{"compound": "SrLaIr2P2", "space_group": "P-3m1", "method": "r²SCAN", "atomic volume [Å³ per atom]": 21}